Computed values

Task: estimate the r2SCAN result for polar orthorhombic (Pca21) Hf0.5Zr0.5O2 with S on 3.12% of the anion sites (stress-free, one quasi-random Hf16Zr16O62S2 cell, uniform polarization reversal through the tetragonal structure) (remark: not checked against measurements; the tetragonal structure is distorted).
Answer: ferroelectric switching barrier 76.3 meV per formula unit, reaction energy of polarization switching, E_final − E_initial, without dopant rearrangement 1.3 meV per formula unit and half the switched polarization along c 57.9 μC/cm2

Task: estimate the transition-state theory on rev-vdW-DF2//r2SCAN+rVV10 result for MoCl5 adsorbed on a full inhibitor layer of dichlorodimethylsilane (bound by SiMe2Cl2 → SiC2H6* + 2 Cl*; 2.0 per nm²), less one molecule per cell, on bare W(110) (1.48 nm² cell) (remark: not checked against measurements; the inhibitors move aside, over an unknown barrier; with estimated vibrations).
Answer: Arrhenius activation energy for molecular desorption (400 °C) 6.03 eV, 250 °C rate constant for desorption as the intact molecule, as log10(k/s⁻¹) -39.4, 400 °C rate constant for desorption as the intact molecule, as log10(k/s⁻¹) -26.5 and 550 °C rate constant for desorption as the intact molecule, as log10(k/s⁻¹) -18.2

Task: estimate the rev-vdW-DF2 result for the reaction Al(Me-amd)* → Al* + Me-amd* on Al/Ir-terminated IrAl(110) (Me-amd: N,N'-dimethylacetamidinate) (remark: the saddle has no imaginary mode on a rigid slab; DFT didn't follow the whole path).
Answer: aluminum-nitrogen distance in the activated complex (bond being broken) 1.93 angstrom, q_Bader(ads) at the TS 0.91 e and ZPE difference between transition state and initial state -0.03 eV

Q: What does r2SCAN on r2SCAN+rVV10 geometries give for an isolated slab with 6 metal-atom layers built from bulk P21/c HfO₂ in the (1̄11) orientation (bare, doped with 2 Sm for Hf and 1 O vacancy per 44 Å² cell, dopants in the middle layers) (remark: not checked against measurements)?
A: The solution energy (taking up bixbyite Sm2O3 and giving off monoclinic HfO2) is 0.918 eV per Sm and the vacuum-level step change abs(ΔE_vac(doped) − ΔE_vac(undoped)) is 0.64 eV.